Simulation summary

When rhombohedral CsK₂Au₃Bi₂ (R3̄m) is calculated with optPBE-vdW, the hole eff. mass (directional harmonic avg.) is 0.294 m_0, the Voigt–Reuss–Hill shear modulus is 9.54 GPa, the isotropic Young's modulus in the Voigt–Reuss–Hill (VRH) scheme is 24.43 GPa, the elastic tensor component C11 is 27.47 GPa and the elastic tensor component C12 is 11.65 GPa.
When Mn6N (P-31m) (+1.6% biaxial strain in the (0001) plane) is calculated with HSE06, the atomic volume is 9.6 Å^3/atom.
When TiTaNb2 (F-43m) is calculated with r2SCAN, the atomic volume is 17.7 Å^3/atom.
When tetragonal Ga₄As₂BiP (I4̄) (+1.6% (110) biaxial strain) is calculated with HSE06, the calculated direct band gap is 0.410 eV.